First-principles data

Calculations on Ti6MoCu(100) surface in I4/mmm, no. 139 (6.4 Å film) with SOGGA yield a mean density of states in a window of roughly ±0.2 eV centred on E_F of 1.329 states/eV per atom.